Calculated properties

Crystal & Space group & Case & Functional & Remark & Result \\
\hline
zinc-blende GaP & F-43m & Zr on Ga's site, in its lowest form at each charge & HSE06 & not checked against measurements & isotropic principal value of the elastic dipole (positive if it expands the crystal) (charge -1, Fermi level at the valence band top) 6.7 eV \\
amorphous InGaZnO$_{4}$ surface carrying 6.9 × 10¹⁴ OH/cm² & - & band of the O-H stretch of weakly hydrogen-bonded OH bonded to Ga (one mode per cell) at the reacting site after the step O-H* + AlMe3 → O-AlMe2* + CH4, A$_{cell}$ = 1.2 nm² & r2SCAN+rVV10 & one small patch, and a learned potential made the glass; the product may have lower forms & mean length of the stretching bonds 0.964 Å; Cartesian force constant between the bond's two atoms (along the bond) 48.6 eV/Å²; hydrogen-bond length from H to C 2.48 Å \\
bilayer of α-In2Se3-type In2S3 (fourfold side up) on α-In2Se3-type In2S3 (fourfold side down) in AbBcA AcBbA stacking & - & biaxial strain of -2%, stacking sequence read from the bottom up, capital letters denote anions & HSE06-D3(BJ) on r2SCAN+rVV10 geometries & not checked against measurements; a layer's own planes slip at some shifts, so it may keep its form only by symmetry; sensitive to the layer spacing, which this method didn't relax & energy relative to AbBcA BaCcB stacking 127.27 meV per unit cell \\
zircon (ZrSiO$_{4}$) & - & O vacancy ($\mathrm{V_{O}}$), spin state with total moment 1 μB for defect charge -1 and 0 μB for defect charge -2, metastable form of the defect at charge -1 & DD-r2SCAN & the spin is unsure; a lower electronic state was found; such barriers missed their lab check, and real ones can be far lower & classical capture barrier from the configuration-coordinate curves (electron capture at charge -1) 0.00 eV; Marcus capture barrier (electron capture at charge -1) 0.00 eV \\
a-InGaZnO (In:Ga:Zn = 1:4:1) & - & O atom (of a hydroxyl; neighbours Ga at 1.84 Å (which has 5 O), Zn at 1.93 Å (4 O); H at 0.993 Å; 0.99 Å from the defect) at interstitial H (charge +1; as a hydroxyl; nearest metals Zn at 2.5 Å, Ga at 2.5 Å, Ga at 2.6 Å, Zn at 2.6 Å and Ga at 2.7 Å) & r2SCAN & not checked against measurements; a learned potential made the glass; without the cell's charged background, about 0.2 eV higher per unit of positive charge; with the core hole its sign may differ & initial-state O 1s binding-energy shift (relative to its element's mean in the defect-free film) 0.05 eV; initial-state O 1s binding-energy shift (relative to the same atom without the defect) 0.89 eV \\
gas-phase proton-transfer reaction GeH(OCH$_{3}$)$_{3}$ + CH$_{3}$OH → Ge(OCH$_{3}$)$_{4}$ + H$_{2}$ & - & - & ωB97M-V//ωB97X-D3(BJ) & - & reaction enthalpy at 298 K -37.8 kJ/mol; Gibbs energy of reaction at 100 °C and 1 bar -16.4 kJ/mol; Gibbs energy of reaction at 200 °C and 1 bar -10.2 kJ/mol; Gibbs energy of reaction at 300 °C and 1 bar -4.2 kJ/mol; Gibbs energy of reaction at 400 °C and 1 bar 1.6 kJ/mol \\
a-InGaZnO (In:Ga:Zn = 3:1:2) & - & H atom (of a hydroxyl; nearest O at 1.041 and 1.46 Å; its O has Ga at 1.92 Å (which has 4 O), In at 2.24 Å (5 O), In at 2.27 Å (6 O)) at interstitial H (charge -1; as a hydroxyl; nearest metals Ga at 2.3 Å, Zn at 2.5 Å, In at 2.6 Å, In at 2.8 Å and Zn at 2.8 Å) & LAK on r2SCAN geometries & such values missed their lab check, which had only other elements; a learned potential made the glass; it may ionize in a larger cell; metals trap two of the electrons, and in HSE06 such forms are almost never as stable as charge +1 & quadrupole coupling C_Q of ²H 0.111 MHz; field-gradient asymmetry η 0.10 \\
WCl$_{5}$ adsorbed on α-cristobalite SiO$_{2}$(101) with 4.9 Si-CH$_{3}$ per nm² & - & associative (non-dissociative) adsorption at 0.61 nm⁻² & r2SCAN+rVV10 & not checked against measurements; at best metastable, as a reacted form is lower in r2SCAN+rVV10 & adsorption energy (negative if bound) -0.38 eV \\
CuInP$_{2}$S$_{6}$-type CuInP$_{2}$Se$_{6}$ monolayer & - & under +2% biaxial strain, relaxed from a polar initial structure, polarization up & LDA & not checked against measurements & valence band maximum relative to the vacuum above -5.693 eV; conduction band minimum relative to the vacuum above -4.794 eV \\
aluminum (111) (clean starting surface, added chlorine coverage 10.9 nm⁻²) & - & recoil ejection of AlCl from the surface, kick along the outward normal to the group fragment of 1 Al and 1 Cl as a whole with ligands that it shared with its neighbours, which has 7 Al-Al and 1 Cl-Al bonds to the surface and whose Al lies 5.66 Å below the highest atom, 0.83 nm² cell at 0 K, one trajectory after a recoil of 3.125 eV & r2SCAN molecular dynamics & - & kinetic energy of the fragment of 1 Al and 1 Cl along the normal (at 192.46 fs) 0.28 eV; kinetic energy of the fragment of 1 Al and 1 Cl along the normal (at 254.79 fs) 0.19 eV; kinetic energy of the fragment of 1 Al and 1 Cl along the normal (at 317.13 fs) 0.27 eV; kinetic energy of the fragment of 1 Al and 1 Cl along the normal (at 367.77 fs) 0.31 eV; kinetic energy of the fragment of 1 Al and 1 Cl along the normal (at 418.42 fs) 0.30 eV; kinetic energy of the fragment of 1 Al and 1 Cl along the normal (at 472.96 fs) 0.29 eV \\
bare (0001) surface of α-Al$_{2}$O$_{3}$ & - & Cl atom (bonded to Nb, and to Al of the surface; one of 3 alike) of intact adsorbed NbCl5, surface concentration Γ = 0.73 nm⁻² & r2SCAN ΔSCF on r2SCAN+rVV10 geometries & its lab check passed, but had no case like this; at best metastable, as a reacted form is lower & core-level Cl 2p3/2 binding energy (from the vacuum level of the adsorbate-free surface, calibrated to one measured line) 204.64 eV \\
gaseous TiCl4(thf) & - & name: tetrachloro(tetrahydrofuran)titanium & binary-encounter-Bethe (BEB) theory on Hartree-Fock orbitals with an ωB97M-V threshold & not checked against measurements & peak total electron-impact ionization cross section 25.7 Å²; electron energy at the peak of the ionization cross section 76 eV \\
AlSb (F-43m) with 6.25% of the Al atoms replaced by Mg (1.1×10²¹ cm⁻³) & - & ordered doping with neutral centers, lattice parameters constrained to undoped r2SCAN+rVV10 values, excluding spin-orbit coupling & r2SCAN & the same calculation in HSE06 missed its lab check & computed change in the band gap (undoped host with as many holes in jellium) 0.034 eV; optical effective mass (undoped host with as many holes in jellium) 0.446 m_e; unscreened plasma energy (undoped host with as many holes in jellium) 1.82 eV \\
gas-phase oxidative addition Rh(acac)(cod) + N2H4 → Rh(acac)(NH2)2(cod) & - & acac: acetylacetonate, cod: 1,5-cyclooctadiene & transition-state theory with Eckart tunneling on ωB97M-V//ωB97X-D3(BJ) & this method missed its lab check on rates; spin-contaminated; may be far slower at low pressure & log10 of the rate constant in cm³ molecule⁻¹ s⁻¹ (100 °C, high-pressure limit) -44.7; log10 of the rate constant in cm³ molecule⁻¹ s⁻¹ (200 °C, high-pressure limit) -38.3; log10 of the rate constant in cm³ molecule⁻¹ s⁻¹ (300 °C, high-pressure limit) -34.1; log10 of the rate constant in cm³ molecule⁻¹ s⁻¹ (400 °C, high-pressure limit) -31.1 \\
initially bare amorphous HfO$_{2}$, with O replaced by 2 Cl at 2.5 per nm² & - & recoil ejection of HfCl4 from the surface, outward-normal kick to the whole HfCl$_{4}$ group incl. shared ligands, 2 Hf-O and 4 Cl-Hf bonds to the surface, Hf 2.38 Å below the highest atom, 1.19 nm² cell, 0 K, one trajectory, 12.88 eV recoil & r2SCAN molecular dynamics & may be off, as the trajectory didn't conserve energy well; a learned potential made the glass & force pulling the HfCl4 back (at 20.04 fs) 7.10 eV/Å; force pulling the HfCl4 back (at 41.04 fs) 7.07 eV/Å; force pulling the HfCl4 back (at 71.04 fs) 3.95 eV/Å; force pulling the HfCl4 back (at 107.04 fs) 2.66 eV/Å; force pulling the HfCl4 back (at 155.04 fs) 1.44 eV/Å; force pulling the HfCl4 back (at 215.04 fs) 0.49 eV/Å \\
bare Ta(110) surface & - & etch step SF6(g) → F (on 2 Ta) + 4 F (each on 3 Ta) + SF (on 4 Ta) (SF6 breaking its S-F bond), A = 1.23 nm² per surface cell & r2SCAN+rVV10 & - & Bader charge of the reacting Ta atom at the transition state 0.02 e; Bader charge of the reacting S atom at the transition state 3.82 e; Bader charge of the reacting F atom at the transition state -0.69 e \\
gas-phase protolytic ligand exchange between IrCl(CO)$_{3}$ and (CH$_{3}$)$_{3}$CNH$_{2}$ forming Ir((CH$_{3}$)$_{3}$CNH)(CO)$_{3}$ and HCl & - & - & PBE0-D3(BJ)//ωB97X-D3(BJ) & the same calculation in ωB97M-V missed its lab check on transition metals' reaction enthalpies & reaction enthalpy at 298 K 89.2 kJ/mol \\
the reaction CCO* → CO* + C* on Rh(100) & - & - & rev-vdW-DF2 & this method missed its lab check & activation barrier from the adsorbed reactant 0.42 eV \\
bare GaSb(110) & - & etch step *Ga + *SbH2 + HBr(g) → *Ga-Br + SbH3(g) (HBr turning SbH2 into SbH3; once the site has reacted with 2 HBr), 1.58 nm² cell & RPBE//r2SCAN+rVV10 & not checked against measurements & adsorption energy before reaction (negative if bound) -0.03 eV; reaction energy (from the separated reactants to the separated products) 0.04 eV; reaction energy (from the separated reactants to the separated products, at the best site found) -0.68 eV; reaction energy (from the separated reactants to the adsorbed products, before desorption) 0.34 eV \\
F-passivated 2×1 Si(100) surface with each dimer atom capped by a single F & - & one impact of a neutral 25 eV Xe atom, 0° incidence (along the normal), aimed 0.1 Å from the top Si atom, passing an F 1.5 Å above the top at 0.59 Å and an Si at the top at 0.10 Å, slab temperature 0 K & r2SCAN+rVV10 on r2SCAN geometries & not checked against measurements; one trajectory, not a mean & lasting energy change (of the relaxed slab and whatever left it, at rest, over the untouched slab and the free projectile) 6.67 eV \\
GaN & P6$_{3}$mc & Sc_Ga at the perfect basal screw dislocation, Burgers vector 1/3⟨11-20⟩, line along ⟨11-20⟩, core structure: shuffle set, in the middle of a six-membered ring, one defect per 12.7 Å of line & dielectric-dependent r2SCAN hybrid on r2SCAN geometries & the same calculation in r2SCAN missed its lab check in Si & binding energy to the dislocation (positive if they attract, charge 0) 1.04 eV \\
HfN & Fm-3m & unsupported (111) film with a thickness of 1.69 nm, made, 13 atomic layers, Hf-terminated on both sides, T = 300 K, transport along [1-21] & RPBE on rescaled r2SCAN geometries & not checked against measurements; functionals differ widely on its moments; another spin state competes & ballistic conductance per width (Fermi level shifted by -0.2 eV) 15.5 G₀/nm; ballistic conductance per width (Fermi level shifted by -0.1 eV) 14.8 G₀/nm; ballistic conductance per width (Fermi level shifted by +0.1 eV) 14.7 G₀/nm; ballistic conductance per width (Fermi level shifted by +0.2 eV) 14.9 G₀/nm \\
hydroxylated wz-ZnO(0001) with 5.6 OH per nm² in bridging positions & - & band of the bend of OH bonded to three Zn (mixed with the bend of OH bonded to Mo and Zn; Mo-O stretch of OH bonded to Mo and Zn; the lower in wavenumber of 2 such; one mode per cell) at the reacting site after the step O-H* + MoO2Cl2 → O-MoO2Cl* + HCl, A$_{cell}$ = 1.1 nm² & PBEsol & not checked against measurements; the slab has an unscreened polarization field; the product may have lower forms; rough, from few k-points & infrared intensity (per cell, summed over both in-plane directions) 30 km/mol \\
pristine Ru(0001) & - & Si atom (bonded to 2 C and 2 Cl) of intact adsorbed SiMe2Cl2, surface concentration Γ = 0.99 nm⁻² & PBEsol ΔSCF on r2SCAN+rVV10 geometries & its lab check passed, but had no case like this; at best metastable, as a reacted form is lower & core-level Si 2p3/2 binding energy (from the Fermi level, calibrated to one measured line) 102.06 eV \\
amorphous ternary oxide containing gallium and zinc in a mole ratio of 5 to 1 & - & O atom (bonded to 3 Ga; to 3 Ga and 1 Zn without the defect; 2.64 Å from the defect) at interstitial H (charge +1; as a hydroxyl; nearest metals Ga at 2.3 Å, Ga at 2.5 Å, Zn at 2.6 Å, Ga at 2.6 Å and Zn at 3.1 Å) & r2SCAN & not checked against measurements; a learned potential made the glass; without the cell's charged background, about 0.2 eV higher per unit of positive charge; with the core hole its sign may differ & initial-state O 1s binding-energy shift (relative to its element's mean in the defect-free film) 0.59 eV; initial-state O 1s binding-energy shift (relative to the same atom without the defect) 0.07 eV \\
cuprite (Cu$_{2}$O) & - & H interstitial ($\mathrm{H_{i}}$), spin state with total moment 0 μB for defect charge +1 and 1 μB for defect charge 0, metastable form of the defect at charge +1 & DD-r2SCAN & - & transition level above valence band (+1/0) 0.43 eV; transition level below conduction band (+1/0) 1.71 eV \\
gaseous Te(SiMe3)Cl & - & name: chloro(trimethylsilyl)tellurium & binary-encounter-Bethe (BEB) theory on G0W0 levels//ωB97X-D3(BJ) & not checked against measurements & electron energy at the peak of the ionization cross section 62 eV \\
Cu & Fm-3m & pair of substitutional Mn and Cl atoms on the Cu sublattice, 108-site cell, d$_{pair}$ = 3.74 Å, site-to-site distance 3.57 Å, 4 host neighbors in common & RPBE on rescaled r2SCAN geometries & the same calculation in r2SCAN missed its lab check on indium's pairs in Cu and Ag & binding energy (positive if they attract) -0.029 eV \\
GeSe$_{2}$ in the amorphous state & - & reaction Se-Se + HBr → Se-Br + H-Se of one molecule with one Se-Se bond, mean value for 3 representative bonds & r2SCAN on r2SCAN+rVV10 geometries & the same calculation in r2SCAN+rVV10 missed its lab check on reaction energies; a learned potential made the glass; many such bonds gave no path; at some sites the attacked bond doesn't fully break; at some sites it includes a lasting rearrangement of the glass & reaction energy (from the free gas and the empty glass, negative if favourable) 0.58 eV \\
MgO & - & Mg-site Pd ($\mathrm{Pd_{Mg}}$), N↑ − N↓ equivalent to 1 μB at q = +1 and 2 μB at q = 0 & DD-r2SCAN & the carrier changes its orbital on the way; from an extrapolated curve; such barriers missed their lab check, and real ones can be far lower & classical capture barrier from the configuration-coordinate curves (hole capture at charge 0) 0.33 eV \\
ZnF$_{2}$(110) surface & - & reaction Zn* + 2 F* + Htfac(g) → Zn vacancy + ZnF(tfac)(g) + HF(g) (tfac = trifluoroacetylacetonate) at a top Zn atom (originally bonded to 5 F), A = 1.65 nm² per surface cell & r2SCAN+rVV10 & this method missed its lab check on which materials etch & overall reaction energy per atom removed 3.53 eV \\
(100)-oriented Si$_{0.5}$Ge$_{0.5}$ with every surface dimer passivated as Si–OH and Ge–H, on alternate sides of the dimer row & - & etch step (*GeH)(*Si)2Si(OH) + HF(g) + H2O(g) → (*Si)2SiF(OH) + *GeH2 + H2O(g) (HF breaking the Si-Ge dimer bond, with H2O as the proton's relay), scission of the 2.47 Å bond at the Si center initially coordinated by one O (1.66 Å), two Si (2.35, 2.36 Å) and one Ge (2.47 Å), 1.22 nm² cell & transition-state theory on HSE06-D3(BJ)//r2SCAN+rVV10 & r2SCAN+rVV10 missed its lab check on barriers; one random arrangement of the alloy & log10 of the rate constant of crossing the barrier in s⁻¹ (from the adsorbed state, 25 °C) -4.3; log10 of the rate constant of crossing the barrier in s⁻¹ (from the adsorbed state, 250 °C) 2.1; log10 of the rate constant of crossing the barrier in s⁻¹ (from the adsorbed state, 600 °C) 5.4 \\